First-principles data

## Rb2PdP2 [Cmcm], neutral P interstitial, 30-atom cell, from the pure elements
SCAN+rVV10 results
remark: doubtful: it includes the strain energy of another functional's geometry
defect formation energy: 0.29 eV

## Sn3S3Se2Te [Cm], sheet, 2 layers
r2SCAN+D3(BJ) results
remark: doubtful: the smearing may have much effect on the result
E_vac − E_CBM: 5.76 eV